Q: What does SCAN give for Hf5 S6 Ti1 (P-62m, hexagonal) (remark: doubtful: it includes the strain energy of another functional's geometry)?
A: The enthalpy of mixing ΔH_mix from the P-6m2 end members TiS and HfS is 4.084 meV atom⁻¹.

Q: What does PBEsol+DMFT give for C1 Cr1 Fe2 Sn1 (P4/mmm, tetragonal) ([001] axis strained uniaxially by +1.5%)?
A: The largest screened d-shell local moment in the paramagnetic phase is 1.273 μ_B, the max. d-shell μ_inst is 2.335 μ_B and the m*/m_band is 3.272.

Task: estimate the r2SCAN result for Ba3 Sr1 (Cmmm, orthorhombic).
Answer: resistivity ρ at 300 K 37 micro-ohm cm

Task: estimate the PBEsol result for Ir1 Li1 Te2 (P-3m1, trigonal).
Answer: G_Hill 37.19 GPa, VRH Young's modulus 91.06 GPa, elastic stiffness constant C11 157.1 GPa, elastic stiffness constant C12 53.78 GPa, elastic stiffness constant C13 34.12 GPa and elastic stiffness constant C33 44.48 GPa